First-principles data

Formula	Symmetry	Method	G [GPa]	Young modulus [GPa]
GdAuSi	P-6m2, #187	r²SCAN	50	130